DFT results

| Formula | Space group | Theory | Result |
|---|---|---|---|
| Sr3IO6 | R-3 | DFT-r2SCAN | CBM effective mass 1.30 m₀ |
| CdZnO2 | Pmn21 | DFT-r2SCAN | single-crystal elastic constant C11 166 GPa; single-crystal elastic constant C12 84.5 GPa; single-crystal elastic constant C13 105 GPa; single-crystal elastic constant C22 194 GPa; single-crystal elastic constant C23 127 GPa; single-crystal elastic constant C33 130 GPa |